Compound & System & Method & Remark & Result \\
\hline
RuO₄/N₂H₄ thermal ALD process for Ru on Ru(0001) & doses: 10 Pa for 2 s then 100 Pa for 10 s, with 5 s purges & a mean-field microkinetic model on r²SCAN+rVV10//rev-vdW-DF2 (worse than guessing on published processes) & this model missed its lab check & lowest temperature of the ALD window (scanned from 50 to 400 °C) 200 °C; highest temperature of the ALD window (scanned from 50 to 400 °C) 400 °C \\
thermal ALD of rhodium films on the Rh(111) substrate by sequential exposures to [Rh(acac)3] and O₂ & doses: 10 Pa for 2 s then 100 Pa for 10 s, with 5 s purges, acac: acetylacetonate & a mean-field microkinetic model on rev-vdW-DF2 (worse than guessing on published processes) & this model missed its lab check; the model has no sink for the precursor's carbon, so any that stays limits growth; rests on which adsorbates are assumed to crowd each other; the precursor may go on decomposing, so the real window may end far lower; the film may be impure & lowest temperature of the ALD window (scanned from 50 to 400 °C) 175 °C \\
thermal ALD of Ir on Ir(211) from Ir(acac)(CO)2, then NH3 & doses: 10 Pa for 2 s then 100 Pa for 10 s, with 5 s purges, acac: acetylacetonate & a mean-field microkinetic model on RPBE//rev-vdW-DF2 (worse than guessing on published processes) & this model missed its lab check; every site acts as a step edge in the model; the precursor already loosens a ligand as it lands; the model has no sink for the precursor's carbon, so any that stays limits growth & lowest temperature of the ALD window (scanned from 50 to 400 °C) 325 °C \\